Simulation summary

At the rev-vdW-DF2 level, the reaction Al(hfac)(CH3)2* → Al(hfac)(CH3)* + CH3* on Cu(111) (hfac: hexafluoroacetylacetonate) shows a r(Al···C) of the scissile bond in the transition structure of 2.39 Å, a rigid-slab imaginary frequency at the first-order saddle point, given as a positive number of 103 cm-1, a q_Bader(ads) at the TS of -0.56 e and a ZPE difference between transition state and initial state of -0.05 eV.

According to rev-vdW-DF2, the reaction Al(CH3)3* → Al(CH3)2* + CH3* on Al-terminated θ-CuAl2(001) precovered with 15.7 Al per nm² (surface cell area 1.46 nm²) (remark: the surface itself rearranges) has a r(Al···C) of the scissile bond in the transition structure of 2.52 Å, a rigid-slab imaginary frequency at the first-order saddle point, given as a positive number of 33 cm-1, a q_Bader(ads) at the TS of -0.44 e and a ZPE difference between transition state and initial state of -0.01 eV.

At the rev-vdW-DF2 level, the reaction Al(EtCp)(CH3)2* → Al(CH3)2* + (EtCp)* on Al/Ir-terminated IrAl(110) shows a r(Al···C) of the scissile bond in the transition structure of 2.88 Å, a rigid-slab imaginary frequency at the first-order saddle point, given as a positive number of 36 cm-1, a q_Bader(ads) at the TS of -0.22 e and a ZPE difference between transition state and initial state of -0.05 eV.

At the rev-vdW-DF2 level, AlH(CH3)2Cl(ads) → AlH(CH3)Cl(ads) + CH3(ads) on mixed-terminated (Al/Sc) Al3Sc(111) shows a r(Al···C) of the scissile bond in the transition structure of 2.13 Å, a rigid-slab imaginary frequency at the first-order saddle point, given as a positive number of 92 cm-1, a q_Bader(ads) at the TS of -0.96 e and a ZPE difference between transition state and initial state of -0.01 eV.

At the rev-vdW-DF2 level, Al(C2H5)2(ads) → Al(C2H5)(ads) + C2H5(ads) on mixed-terminated (Al/Co) CoAl(110) shows a r(Al···C) of the scissile bond in the transition structure of 2.40 Å, a rigid-slab imaginary frequency at the first-order saddle point, given as a positive number of 40 cm-1, a q_Bader(ads) at the TS of 0.59 e and a ZPE difference between transition state and initial state of -0.01 eV.

At the rev-vdW-DF2 level, the reaction Al(CH3CH(CH3)O)(C2H5)2* → Al(CH3CH(CH3)O)(C2H5)* + C2H5* on Al-terminated γ-TiAl(110) shows a r(Al···C) of the scissile bond in the transition structure of 2.52 Å, a rigid-slab imaginary frequency at the first-order saddle point, given as a positive number of 92 cm-1, a q_Bader(ads) at the TS of -1.11 e and a ZPE difference between transition state and initial state of -0.01 eV.

According to rev-vdW-DF2, the reaction Al(CH2CHCH2)(N(CH3)2)* → Al(N(CH3)2)* + CH2CHCH2* on Al/Ni-terminated NiAl(110) has a r(Al···C) of the scissile bond in the transition structure of 3.25 Å, a rigid-slab imaginary frequency at the first-order saddle point, given as a positive number of 29 cm-1, a q_Bader(ads) at the TS of 0.06 e and a ZPE difference between transition state and initial state of -0.05 eV.

According to rev-vdW-DF2, the reaction AlH2(CH3)* → AlH2* + CH3* on Al-terminated RuAl(100) has a r(Al···C) of the scissile bond in the transition structure of 3.65 Å, a rigid-slab imaginary frequency at the first-order saddle point, given as a positive number of 184 cm-1, a q_Bader(ads) at the TS of -1.63 e and a ZPE difference between transition state and initial state of -0.07 eV.